Computed values

At the r2SCAN with semicore states level, an O atom (bonded to 2 In, 1 Ga and 1 Zn at 1.83 to 2.29 Å) in amorphous In-Ga-Zn oxide (In:Ga:Zn = 1:1:2) (defect-free, quenched sample 8) (remark: such values missed their lab check; a learned potential made the glass) shows a C_Q(¹⁷O) of 2.49 MHz. At the r2SCAN level, an O atom (bonded to 2 In and 1 Zn; to 2 In and 2 Zn without the defect; 3.01 Å from the defect) at an O vacancy (charge 0; the missing O was bonded to 3 In; nearest metals In at 1.3 Å, In at 1.7 Å, In at 3.4 Å, Zn at 3.5 Å and In at 3.5 Å) in a-In-Zn-O (cation ratio In:Zn = 2:1) (remark: such values missed their lab check; a learned potential made the glass; the structure isn't a minimum in HSE06; it may ionize in a larger cell; includes a lasting rearrangement of the glass) shows a C_Q(¹⁷O) of 3.55 MHz and a quadrupole asymmetry parameter η of 0.11. According to HSE06 on r2SCAN geometries, an O atom (bonded to 2 In and 1 Ga; 2.86 Å from the defect) at interstitial H (charge -1; as H on metal; nearest metals Ga at 1.7 Å, In at 1.9 Å, In at 2.4 Å, Ga at 2.9 Å and Ga at 3.4 Å) in amorphous In-Ga oxide (In:Ga = 1:2) (remark: such values missed their lab check; a learned potential made the glass; usually not the lowest form at this charge) has a C_Q(¹⁷O) of 5.17 MHz. At the r2SCAN level, an O atom (bonded to 2 In, 1 Ga and 1 Zn; 2.67 Å from the defect) at an O vacancy with one H 2.6 Å away (charge -1; as H on metal; the missing O was bonded to 2 In and 2 Zn; the metals nearest to the vacant site are In at 1.6 Å, In at 2.0 Å, Zn at 2.2 Å, Zn at 2.3 Å and Ga at 3.4 Å) in amorphous InGaZnO4 of low density (5.24 g/cm³) (remark: such values missed their lab check; a learned potential made the glass; metals trap two of the electrons, and in HSE06 such forms are almost never as stable as charge +1) shows a C_Q(¹⁷O) of 2.94 MHz and a quadrupole asymmetry parameter η of 0.30. At the HSE06 on r2SCAN geometries level, an O atom (bonded to 2 Ga and 1 Zn; 2.78 Å from the defect) at an O vacancy holding one H (charge +1; as H on metal; the missing O was bonded to 2 Ga and 1 Zn; nearest metals Ga at 1.8 Å, Zn at 2.1 Å, Ga at 2.7 Å, Ga at 3.6 Å and Ga at 3.6 Å) in a-Ga-Zn-O (cation ratio Ga:Zn = 2:1) (remark: such values missed their lab check; a learned potential made the glass) shows a C_Q(¹⁷O) of 5.71 MHz. At the LAK on r2SCAN geometries level, an O atom (of a hydroxyl; neighbours Ga at 1.92 Å (which has 4 O), Zn at 2.01 Å (4 O), Zn at 2.28 Å (5 O); H at 1.025 Å; 1.02 Å from the defect) at interstitial H (charge +1; as a hydroxyl; nearest metals Ga at 2.2 Å, Ga at 2.4 Å, Zn at 2.5 Å, Zn at 2.7 Å and Zn at 2.9 Å) in amorphous Ga-Zn oxide (Ga:Zn = 1:2) (remark: such values missed their lab check; a learned potential made the glass) shows a C_Q(¹⁷O) of 4.44 MHz and a quadrupole asymmetry parameter η of 0.75. At the HSE06 on r2SCAN geometries level, an O atom (bonded to 2 In, 1 Ga and 1 Zn; 2.64 Å from the defect) at interstitial H (charge +1; as a hydroxyl; nearest metals In at 2.7 Å, Zn at 2.9 Å, In at 3.0 Å, Zn at 3.0 Å and In at 3.0 Å) in amorphous In-Ga-Zn oxide (In:Ga:Zn = 2:2:1) (remark: such values missed their lab check; a learned potential made the glass; includes a lasting rearrangement of the glass; the sign means little, as η is near 1) shows a C_Q(¹⁷O) of 2.13 MHz. At the LAK on r2SCAN geometries level, an O atom (bonded to 2 In and 1 Zn; 3.53 Å from the defect) at an O vacancy holding two H (charge 0; as two H on metals; the missing O was bonded to 4 In; nearest metals In at 2.2 Å, In at 2.3 Å, In at 2.4 Å, In at 2.8 Å and Zn at 3.0 Å) in amorphous mixed oxide of indium, gallium and zinc in the atomic proportions 2:1:3 (remark: such values missed their lab check; a learned potential made the glass) shows a C_Q(¹⁷O) of 3.67 MHz.